First-principles data

* hcp hafnium in P6_3/mmc, +1.5% biaxial strain in the (10-10) plane: r²SCAN lowest optical phonon at the zone centre (negative if imaginary) 77.95 cm⁻¹
* phosphorus in Cmce: PBE+D3(BJ) lowest optical phonon at the zone centre (negative if imaginary) 90.24 cm⁻¹
* Al4SbAs3 in P-43m, -0.75% biaxial strain in the (001) plane: PBEsol lowest optical phonon at the zone centre (negative if imaginary) 76.60 cm⁻¹
* tantalum mononitride in P6_3/mmc, -1.5% biaxial strain in the (0001) plane: optB88-vdW lowest optical phonon at the zone centre (negative if imaginary) 147.4 cm⁻¹
* Fe3Sb in Pm-3m: SevenNet-l3i5 (machine-learned potential) lowest optical phonon at the zone centre (negative if imaginary) 61.07 cm⁻¹
* CoPtAgAl in P4mm: PBE lowest optical phonon at the zone centre (negative if imaginary) 89.42 cm⁻¹
* SrCaAsCl in Pmmm: rev-vdW-DF2 lowest optical phonon at the zone centre (negative if imaginary) 50.79 cm⁻¹
* Zr2CN in P4/mmm, +2.25% uniaxial strain along [100], other dimensions held: vdW-DF-cx lowest optical phonon at the zone centre (negative if imaginary) 205.5 cm⁻¹